DFT results

crystal & space group & case & functional & remark & ⁹¹Zr isotropic hyperfine coupling constant [MHz] \\
\hline
monoclinic ZrO2 & P21/c & Cl on O's site next to F on O's site, charge +1, spin 1/2, on the O site with 3 Zr at a mean 2.09 Å and the O site with 3 Zr at a mean 2.09 Å, about C1 symmetry, nucleus: Zr with 7 O at 2.05 to 2.26 Å, 3.23 Å from the atom with the most spin & DFT-HSE06 & hardly checked against measurements for such a metal; much of the isotropic part may be the PAW potential's error; the isotropic part is numerically unsure by about 3 MHz; the orbital term is left out, and may be large; the isotropic part lacks core polarization & 4.72 \\